First-principles data

When the reaction SiH3* → SiH2* + H* (further dissociation; following SiH4 → SiH3* + H*; the grafted Si is bonded to three Co of the surface) on clean Co(0001) (0.84 nm² surface cell) is calculated with r2SCAN+rVV10, the Bader charge on the reacting Co atom in the transition state is 0.04 e, the Bader charge on the reacting Si atom in the transition state is 1.50 e and the Bader charge on the reacting H atom in the transition state is -0.30 e.
We ran r2SCAN+rVV10 on the ligand transfer Cl* + CF3COOH → CF3COO* + HCl, which hands CF3COO to a top Co atom (originally bonded to 5 Cl) on CoCl2(10-14) (1.49 nm² cell) and found that its Bader charge on the reacting Co atom in the transition state is 1.27 e, its Bader charge on the reacting Cl atom in the transition state is -0.43 e and its Bader charge on the reacting H atom in the transition state is 0.43 e.